Simulation summary

When monoclinic P21/c HfO₂ with 3.12% cation-site Be doping and 1.56% of O sites vacant for charge compensation (in-plane cell vectors of the polar phase's (001) plane scaled by 0% biaxial strain, own orientation of lowest energy, one special quasi-random Hf₃₁BeO₆₃ cell) is calculated with LDA (remark: not checked against measurements), the energy relative to the polar orthorhombic Pca2_1 film is -52.6 meV per formula unit.

When O_i near the a-HfO₂/a-Al₂O₃ interface (on the a-Al₂O₃ side, 5.1 Å from interface 2, bonds: 2 O at charge +2, 3 Al at charge -2) is calculated with HISS (remark: one site in one model; a metastable level in HSE06; the defect moves or rebonds away from this site; its depth differs with its charge; the same calculation in HSE06 missed its lab check), the (+1/0) charge transition level above the VBM of amorphous HfO₂ is 1.02 eV.

When a nearest-neighbor Si_In–Cd_In pair in zinc-blende InP in F-43m, No. 216 (charge state 0, Cs symmetry) is calculated with PBEsol at r2SCAN's lattice (remark: further local modes may be missing), the average distance between the defect Si and its 4 neighbouring P atoms in a supercell of 64 lattice sites sampled at a single k-point is 2.319 Å.

We ran PBEsol on rescaled r2SCAN geometries on (100) cleavage of GaNi in Pm-3m, No. 221 (cleaved between atomic layers 1.44 Å apart, one surface Ga-terminated and the other Ni-terminated) (remark: not checked against measurements; may be of another magnetic state) and found that its relaxed cleavage energy (sum over both faces, 1×1 cell) is 4.23 J/m², its unrelaxed work of separation (both surfaces combined) is 4.47 J/m² and its critical stress σc for rigid cleavage, estimated at the r²SCAN peak-stress opening is 24.3 GPa.